DFT results

Al3PAs2 (space group Imm2), -1% uniaxial strain along [010] by PBEsol+SOC → calculated energy gap 1.21 eV
scandium yttrium indium oxide (Sc2Y3In3O12) (space group #146) by DFT-PBEsol (remark: doubtful) → orientationally averaged effective hole mass (harmonic average) 2.872 m_e
mercury zinc telluride (HgZnTe2) (space group #160), (11-20) in-plane biaxial strain of +2% by PET-OMat-S+D3(BJ) (machine-learned potential) → volume 32.3 Å³ per atom
intermetallic Ag2CuSn3 (space group #194) by DFT-r2SCAN → density of states N(E) averaged over approximately EF ± 0.4 eV 0.324 states/eV per atom
Ta2Nb2CrN5 (space group C2/m) by SevenNet-l3i5 (machine-learned potential) → lowest optical-branch frequency at the BZ center (negative for an imaginary mode) 35.93 cm-1
HfZrS4 (space group R-3m) by DFT-r2SCAN → volume 19.5 Å³ per atom
cobalt zinc oxide (CoZnO2) (space group #156) by DFT-PBE (remark: not the ground state) → ΔHf -1.03 eV/atom
Sn2SbI (space group #156) by DFT-PBE → ΔHf -0.17 eV/atom